First-principles data

rev-vdW-DF2//r2SCAN+rVV10 run on β-ZrF4(100) with one added ZrF4 unit, reaction ZrCl2* + 2 F* → ZrF2Cl2(g) at the added Zr atom (originally bonded to 6 F), 1.54 nm² cell (remark: not checked against measurements) finished: ΔE_des of the etch product = 1.20 eV
HSE06-D3(BJ)//r2SCAN+rVV10 run on LaF3(0001), reaction LaI* + 2 F* → La vacancy + LaF2I(g) at a top La atom (originally bonded to 9 F), 1.33 nm² cell (remark: not checked against measurements) finished: ΔE_des of the etch product = 6.18 eV
rev-vdW-DF2//r2SCAN+rVV10 run on MnCl2(10-14), reaction Mn(py)2* + 2 Cl* → Mn vacancy + MnCl2(py)2(g) (py = pyridine) at a top Mn atom (originally bonded to 5 Cl), 1.58 nm² cell (remark: not checked against measurements; a state may be metastable) finished: ΔE_des of the etch product = 1.77 eV
ωB97M-V//r2SCAN+rVV10 run on fluorinated α-Al2O3(0001) with 10.2 F/nm², reaction Al(CH3)3* → Al vacancy + Al(CH3)3(g) at a top Al atom (originally bonded to 3 F and 3 O), after surface restructuring, in a cell of 1.37 nm² (remark: not checked against measurements; a state may be metastable; the starting site has a lower form; the surface has many rebuilt forms, and lower ones may exist) finished: ΔE_des of the etch product = 3.21 eV